{"formula": "Ni4SnGe", "sg": "P21/m", "case": "(210) surface, no spin", "xc": "r²SCAN", "surface energy [J/m2]": 1.31}
{"formula": "Li2CaMgAl2N4", "sg": "P-1", "xc": "HSE", "theoretical least direct gap [eV]": 4.33}
{"formula": "Ti2Si", "sg": "P-62m", "xc": "r²SCAN", "density [g/cm³]": 4.38, "energy above competing phases [meV/atom]": 1, "cohesive energy [eV/atom]": 5.39, "states at Fermi level [per eV per atom]": 0.47}
{"formula": "InGaS2", "sg": "C2/c", "xc": "HSE", "theoretical band gap [eV]": 2.11}
{"formula": "Ag4FeIr3(SO4)8", "sg": "C2/m", "case": "(001) surface", "xc": "r²SCAN", "surface energy [J/m2]": 0.41}
{"formula": "HfTiO4", "sg": "P2/c", "expt.": "HfTiO4 (Pbcn): density = 7.21 g/cm³", "xc": "r2SCAN+U", "density [g/cm³]": 7.23, "energy above competing phases [meV/atom]": 17}
{"formula": "Y2(AsO4)(PO4)", "sg": "I-4m2", "xc": "r²SCAN", "theoretical least direct gap [eV]": 5.28}
{"formula": "TaNi5Te2", "sg": "I4/mmm", "xc": "r²SCAN", "formation energy [eV/atom]": -0.27}
{"formula": "As4S4", "sg": "C2/c", "case": "(021) face", "xc": "r2SCAN+rVV10", "surface energy [J/m2]": 0.18}
{"formula": "InSbSe", "sg": "Pm", "xc": "r2SCAN+rVV10", "shear modulus [GPa]": 11, "Young's modulus [GPa]": 28}
{"formula": "MgS", "sg": "P4/m", "expt.": "MgS (Fm-3m): formation enthalpy = -346 kJ/mol, or -1.793 eV/atom (298.15 K)", "xc": "r2SCANh", "formation energy [eV/atom]": -1.66}
{"formula": "Y6Cu23", "sg": "Fm-3m", "xc": "r²SCAN", "shear modulus [GPa]": 38, "Young's modulus [GPa]": 102}
{"formula": "LaThGeSi3", "sg": "Imm2", "xc": "HSE", "volume [Å³/atom]": 21.5}
{"formula": "Ni8PdPt3Ir4O32", "sg": "Pmmm", "xc": "r²SCAN", "volume [Å³/atom]": 10.2}
{"formula": "Sr2YPaO6", "sg": "P2_1/c", "xc": "r²SCAN", "formation energy [eV/atom]": -3.65}
{"formula": "SrHf20Se12", "sg": "P2/m", "xc": "r²SCAN", "bulk modulus [GPa]": 103}
{"formula": "K2LaSb3O10", "sg": "P23", "xc": "r2SCAN, Reuss's bound at 300 K", "Reuss bulk modulus at 300 K by r2SCAN [GPa]": 100.2}
{"formula": "BiNb2S4", "sg": "C2", "xc": "r2SCAN+rVV10", "formation energy [eV/atom]": -1.11}
{"formula": "AlIrTe4", "sg": "P2/m", "xc": "r2SCAN+D4", "formation energy [eV/atom]": -0.33}
{"formula": "PbCdBr4", "sg": "P212121", "case": "(100) surface", "xc": "r2SCAN+rVV10", "ionization potential [eV]": 7.13}
{"formula": "Zr2Ge3", "sg": "Pmmn", "xc": "r²SCAN", "density [g/cm³]": 7.14, "energy above competing phases [meV/atom]": 57, "cohesive energy [eV/atom]": 5.27, "states at Fermi level [per eV per atom]": 0.34}
{"formula": "dimorphite (As4S3)", "xc": "evGW0 from r2SCAN", "least direct gap by evGW0 [eV]": 3.54}
{"formula": "SbB3O6", "sg": "P2_12_12_1", "xc": "r2SCAN+rVV10", "bulk modulus [GPa]": 20}
{"formula": "In3Te2Se", "sg": "I4/mmm", "case": "(310) face", "xc": "r2SCAN+rVV10", "surface energy [J/m2]": 0.36}
{"formula": "SrY2Te4", "sg": "P2/m", "xc": "HSE", "theoretical least direct gap [eV]": 1.33, "theoretical band gap with spin-orbit coupling [eV]": 1.04}
{"formula": "Cu2HgGeSe3S", "sg": "Cm", "case": "(010) face", "xc": "r²SCAN", "remark": "on (010), next to Cu, Hg and Se", "energy of H2's fragments side by side in r2SCAN [eV]": 0.17}
{"formula": "BaAuSi", "sg": "P63/mmc", "xc": "r²SCAN", "formation energy [eV/atom]": -0.66}
{"formula": "La3Bi5O12", "sg": "I213", "xc": "r2SCAN+U", "volume [Å³/atom]": 17.7}
{"formula": "Mg5RhPd5Pb", "sg": "I-4m2", "case": "(116) face", "xc": "r²SCAN", "surface energy [J/m2]": 1.12}
{"formula": "BiPaO4", "sg": "I41/amd", "case": "(112) surface", "xc": "r²SCAN", "ionization potential [eV]": 6.19}
{"formula": "Ba2Ca3Si2N6", "sg": "P-1", "xc": "r²SCAN", "volume [Å³/atom]": 16.1}
{"formula": "Ac2Co", "sg": "Pnma", "xc": "r²SCAN", "bulk modulus [GPa]": 31}